Calculations on an In atom (bonded to 6 O; to 5 O without the defect; 2.61 Å from the defect) at interstitial H (charge -1; as a hydroxyl; nearest metals Ga at 2.4 Å, In at 2.6 Å, Ga at 2.7 Å, Zn at 2.8 Å and In at 3.3 Å) in amorphous InGaZnO4 with r2SCAN (remark: not checked against measurements; a learned potential made the glass; it may ionize in a larger cell; metals trap two of the electrons, and in HSE06 such forms are almost never as stable as charge +1; without the cell's charged background, about 0.2 eV higher per unit of positive charge; with the core hole its sign may differ) yield an initial-state In 1s core-level binding energy shift relative to the In average in the defect-free film of 0.12 eV and a ΔEB(In 1s, initial state) with respect to the same site in the defect-free cell of -0.11 eV. Calculations on C on Si's site next to interstitial O in alpha-quartz SiO2 (space group P3221) (charge +1, C1 symmetry, atom: the defect's O, with 1 O as neighbours) with r2SCAN yield a largest eigenvalue of the on-site force-constant matrix (all other atoms held fixed) of 41.2 eV/Å², an intermediate principal value of the onsite force-constant tensor Φii (all other atoms clamped) of 3.04 eV/Å² and an on-site force constant along the softest direction (all other atoms fixed) of 1.36 eV/Å².